DFT results

compound; functional; remark; energy of the substitutional Zr above the most stable state of Zr there [eV]; energy of the pair of substitutional Zr and a vacancy on Mo sites above the most stable state of Zr there [eV]
Zr GB diffusion in bcc Mo (along the Σ3(112)[1-10] STGB); GGA-PBEsol; the same calculation in r2SCAN missed its lab check; 0.00; 2.20